Calculated properties

compound & symmetry & theory & result \\
\hline
ZrV3O9 & Cc & r2SCAN+U shifted to the HSE06 gap & refractive index at 589 nm (at 5° from a) 2.26; refractive index at 589 nm (along b) 2.63; refractive index at 589 nm (nearly perpendicular to the ab plane) 2.79 \\
Cs2VBr5 & I4mm & r2SCAN+U+rVV10 shifted to the HSE06 gap & refractive index at 589 nm (across c) 1.82; refractive index at 589 nm (along c) 1.80 \\
SrV2SiO8 & P-3 & r2SCAN shifted to the HSE06 gap & refractive index at 589 nm (across c) 2.00; refractive index at 589 nm (along c) 2.05 \\
LiAg2AsO4 & I-4 & r2SCAN shifted to the HSE06 gap & refractive index at 589 nm (across c) 1.98; refractive index at 589 nm (along c) 1.95 \\